DFT results

Within LAK with a full core hole on r2SCAN geometries, an O atom (neighbours Ga at 1.82 Å (which has 4 O), Ga at 1.87 Å (5 O), Zn at 2.01 Å (5 O); 3.31 Å from the defect) at an O vacancy (charge +2; the missing O was bonded to 1 In, 1 Ga and 1 Zn; nearest metals In at 2.4 Å, Zn at 2.4 Å, Ga at 3.2 Å, Ga at 3.3 Å and In at 3.4 Å) in amorphous In-Ga-Zn oxide (In:Ga:Zn = 1:3:2) (remark: such values missed their lab check; a learned potential made the glass; includes a lasting rearrangement of the glass) is found to have a defect-induced shift of the same atom's O K-edge onset of -0.77 eV and an O K-edge NEXAFS centroid shift referenced to the same atom without the defect of 0.12 eV.

As on Si's site in 3C-SiC [F-43m] (charge +1, no free-carrier scattering, 1e20 defects/cm³) was studied in HSE06 (partly with r2SCAN force constants) + T-matrix and Boltzmann transport (remark: the same calculation in r2SCAN missed its lab check on dopants that give free carriers; the defect's scattering is probably a little low), where its mean defect scattering rate of 2 THz phonons equals 0.21 ns⁻¹, its mean defect scattering rate of 3 THz phonons equals 1.3 ns⁻¹, its mean defect scattering rate of 4 THz phonons equals 6.0 ns⁻¹, its mean defect scattering rate of 6 THz phonons equals 110 ns⁻¹, its mean defect scattering rate of 8 THz phonons equals 120 ns⁻¹ and its mean defect scattering rate of 12 THz phonons equals 49 ns⁻¹.

Within r2SCAN-D4//ωB97X-D3(BJ), the gas-phase dissociation PtF4 → PtF3 + F (remark: not checked against measurements) is found to have a BDE at 0 K of 3.56 eV.

The band of the Mo-O stretch of O bonded to Al and Mo (one mode per cell) at the reacting site after the step O-H* + MoF6 → O-MoF5* + HF on hydroxylated α-Al2O3(0001) slab bearing 15.3 bridging OH per square nanometer of surface (1.4 nm² cell) was studied in GGA-PBEsol (remark: not checked against measurements; the product may have lower forms; rough, from few k-points), where its integrated IR absorption intensity per cell, summed over both in-plane polarisations equals 2.8 km/mol.

Within ωB97M-V with measured sublimation enthalpies, the reaction 1/2 [CoCl2]2(g) + HCHO(g) → Co(s) + CO(g) + 2 HCl(g) (remark: this method missed its lab check) is found to have a heat of reaction at 298 K (ΔH) of -0.25 eV.

Within r²SCAN, an interstitial H atom complexed with a native O interstitial (H_i–O_i) in low quartz (SiO2) (charge -1, atom: Si with 5 O at 1.67 to 1.75 Å, 1.4 Å from the defect) is found to have a ground-state q_Bader(Si) of 3.25 e and a Bader charge difference Δq of Si (defective minus pristine crystal) of 0.02 e.

Within r²SCAN, an O atom (bonded to 3 Ga; 2.86 Å from the defect) at interstitial H (charge +1; as a hydroxyl; nearest metals Ga at 2.5 Å, Ga at 2.5 Å, Ga at 2.7 Å, Ga at 3.3 Å and Ga at 3.5 Å) in amorphous In-Ga oxide (In:Ga = 1:2) (remark: such values missed their lab check; a learned potential made the glass) is found to have a nuclear quadrupole coupling constant C_Q of ¹⁷O of 5.22 MHz and an asymmetry parameter of the nuclear quadrupole interaction of 0.78.

CH2C(ads) → CHC(ads) + H(ads) on HfN(100) with mixed Hf/N termination was studied in optB88-vdW//rev-vdW-DF2 (remark: not checked against measurements; the program warned about an electronic state), where its ΔE_rxn (species adsorbed separately) equals -0.42 eV.

NiAl(501) surface [No. 221] (unreconstructed, vicinal to Al-ended (100), lowest-energy edge termination in PBEsol at midway chemical potentials, whose least coordinated atom is Al with 8 neighbours, with 0.5 fewer Al atoms per period than the crystal and its terraces would have) was studied in LDA on rescaled PBEsol geometries (remark: not checked against measurements), where its surface energy γ (chemical potentials midway between the pure elements' limits) equals 2.20 J/m^2.

the aqueous conversion of [Mn(HO2)2(H2O2)(OH)(H2O)2] (octahedral, quintet, ligand bound by 2 O and 1 OH, protonated at O ×3 and coordinated O) to [Mn(HO2)3(H2O)3] (octahedral, quintet, ligand bound by 3 O, protonated at O ×3) (balanced by liquid water; ligand, in any protonation state: peroxide) was studied in r2SCAN-D4/SMD//B3LYP-D4 with no outer waters (remark: not checked against measurements), where its ΔG° at 25 °C equals -9.6 kJ/mol.

An ordered monolayer of the phosphonic acid C4H11O3P (R-PO(OH)2 → RPO3H* + ½ H2, R = butyl) on unmodified tungsten (110) (4.04 molecules per nm², 2 per cell) was studied in BEEF-vdW on rev-vdW-DF2 geometries (remark: not checked against measurements), where its grafting energy per molecule from the vapour onto the ungrafted surface (favourable when negative) equals -2.41 eV and its substrate work function before coating equals 5.07 eV.

Intact adsorbed NH2 on Ru(0001), with a full layer of H in fcc hollows (coverage 0.99 per nm²) was studied in r2SCAN on r2SCAN+rVV10 geometries (remark: at best metastable, as a reacted form is lower; a bond of the surface opens), where its adsorbate-modified work function equals 4.48 eV.

An interstitial As atom (As_i) in diamond-cubic Ge (in the lowest form on its migration path) was studied in DD-r2SCAN (remark: a rival form or path lies close; the same calculation in r2SCAN missed its lab check), where its V_rel (q = 0) equals 29.2 Å³.

The etch step *Sr + *OH + HF(g) → *Sr-F + H2O(g) (HF turning OH into H2O, with its F going to Sr) on hydroxylated tetragonal SrTiO3(001), SrO-ended, with 3.3 OH that bridge two Sr and 3.3 lattice OH per nm² (1.21 nm² cell) was studied in rev-vdW-DF2//r2SCAN+rVV10 (remark: not checked against measurements; a better way to the gas may need less; the surface is metastable, as it has a lower form), where its desorption energy of the volatile product equals 1.23 eV.

the reaction Al(N(CH3)2)2(acac)* → Al(N(CH3)2)(acac)* + N(CH3)2* on Al-terminated θ-CuAl2(001) (acac: acetylacetonate) was studied in RPBE//rev-vdW-DF2 (remark: this method puts whole depositions too far uphill), where its ΔE_rxn (species adsorbed separately) equals -0.11 eV.

Within transition-state theory on r2SCAN+rVV10, the reaction Ru(EtCp)(dmpd) → C14H19Ru* + H* (by C-H scission, with the H going to the surface's N; Ru(EtCp)(dmpd) = (2,4-dimethylpentadienyl)(ethylcyclopentadienyl)ruthenium) on bare TiN(100) surface (1.16 nm² cell, gas at 10 Pa) (remark: this method missed its lab check on sticking probabilities; with estimated vibrations) is found to have a log10(ν / s⁻¹) of the reaction out of the adsorbed state at 250 °C of 12.5 and a log10 of the forward rate constant from the adsorbed state (s⁻¹) at 250 °C of 2.8.